Computed values

At the HSE06 level, Fe2O3 [C2/m] shows a computed bandgap energy of 3.16 eV. Experimentally, Fe2O3 (α, corundum type, R-3c) has a band gap of 2.1 eV.
According to r2SCAN, rhombohedral Ba4HfTi3O12 [R3m, rhombohedral] has a computed bandgap energy of 3.06 eV.
According to r²SCAN+rVV10, Zn4Sn2SeS3Cl8 [P2/c] has a computed bandgap energy of 1.59 eV.
According to HSE06, monoclinic CsBaGaSnTe4 [P21/c, monoclinic] has a computed bandgap energy of 2.24 eV.
At the r²SCAN+rVV10 level, trigonal Al6Si6B7N7Se6 [P3, trigonal] shows a computed bandgap energy of 1.59 eV.
At the HSE06 level, GaAl4N5 [P3m1] shows a computed bandgap energy of 4.37 eV.
According to r²SCAN0, triclinic Rb2KBa2W2O8(AsO4) [P-1, triclinic] has a computed bandgap energy of 6.51 eV.
According to r2SCAN, trigonal AlGeO3 [P-31m, trigonal] has a computed bandgap energy of 4.10 eV.
At the HSE06 level, monoclinic Ca3Lu2Ta2Mo3O20 [P2/c, monoclinic] shows a computed bandgap energy of 4.84 eV.
At the HSE06 level, triclinic ZnTiWO6 [P1, triclinic] shows a computed bandgap energy of 4.86 eV.
According to HSE06, rhombohedral BiAsTeSeS [R3m, rhombohedral] has a computed bandgap energy of 0.57 eV.
According to HSE06, orthorhombic InGa12AlN14 [Pmm2, orthorhombic] has a computed bandgap energy of 2.54 eV.
At the HSE06 level, monoclinic CsZnInTe3 [C2/c, monoclinic] shows a computed bandgap energy of 2.17 eV.
According to HSE06, rhombohedral zirconium(IV) selenide [R-3m, rhombohedral] has a computed bandgap energy of 0.89 eV. In experiments on ZrSe2 (P-3m1), the band gap is 1.2 eV.
According to HSE06, orthorhombic InAlN2 [Pna21, orthorhombic] has a computed bandgap energy of 2.81 eV. As measured, Al0.5In0.5N (alloy, wurtzite, P63mc) has an optical gap of 2.56 eV (film, sputtered on sapphire, degenerate n-type 10^20-10^21 cm-3, Burstein-Moss shifted).
According to r²SCAN+rVV10, rhombohedral thallium monotelluride [R3m, rhombohedral] has a computed bandgap energy of 0.00 eV.
At the G0W0 with spin-orbit coupling level, Sr8Be2GeSi5B4O28 [P2] shows a computed bandgap energy of 7.75 eV.
According to HSE06, MnGe3O8 [Cmmm] has a computed bandgap energy of 3.10 eV.
According to HSE06, monoclinic SrNdGaGeO6 [P21, monoclinic] (remark: 4f levels left out) has a computed bandgap energy of 4.24 eV.
At the HSE06 level, ZnBe4Te5 [I-4] shows a computed bandgap energy of 2.77 eV.
At the r2SCAN level, NbCuSi [Pnma] shows a computed bandgap energy of 0.00 eV.
At the HSE06 level, Ra2HfO4 [Pnma] shows a computed bandgap energy of 4.67 eV.
According to HSE06, orthorhombic Si16BC14N [Pmm2, orthorhombic] has a computed bandgap energy of 1.57 eV.
According to HSE06, Mg3MoO6 [R3] has a computed bandgap energy of 3.99 eV.